Simulation summary

1. hexagonal In<sub>4</sub>YbLiNa (P-6m2): DFT-PBE calculated band gap 0.0 eV